Computed values

The reaction BH3(g) → BH2* + H* (dissociative adsorption) at the two atoms of one dimer (bare Si and bare Si) on clean Si(001)-2×1, with one Ga atom in the nearest like top site that isn't bonded to the site (2.36 nm² cell) was studied in rev-vdW-DF2//r2SCAN+rVV10 (remark: r2SCAN+rVV10 missed its lab check on barriers), where its activation barrier (from the adsorbed state) equals 0.07 eV, its transition-state energy (relative to the separated reactants) equals -1.88 eV and its reverse barrier equals 0.05 eV.
h-Al2Ti (with b the longer of the a and b axes) was studied in r2SCAN+SOC (remark: not checked against measurements), where its product ρλ of resistivity and mean free path (constant mean free path, along a) equals 14.6 ×10⁻¹⁶ Ω m², its product ρλ of resistivity and mean free path (constant mean free path, along b) equals 19.7 ×10⁻¹⁶ Ω m², its product ρλ of resistivity and mean free path (constant mean free path, along c) equals 24.7 ×10⁻¹⁶ Ω m² and its product ρλ of resistivity and mean free path (constant mean free path, averaged over directions) equals 18.8 ×10⁻¹⁶ Ω m².
A Ga atom (bonded to 5 O at 1.87 to 2.09 Å) in InGaZnO4 quenched into the amorphous state at 3 K ps⁻¹ (melt-quench model no. 3, without defects) was studied in LAK on r2SCAN geometries (remark: such values missed their lab check; a learned potential made the glass), where its quadrupole coupling C_Q of ⁷¹Ga equals -7.5 MHz.
H_i in a-In-Ga-Zn-O (In:Ga:Zn = 3:2:1) (number of atoms: 174, sample index: 8) was studied in HISS (remark: a learned potential made the glass; the activation energy is too high, to judge by measurements), where its long-range migration barrier from the deepest site (charge +1) equals 1.19 eV.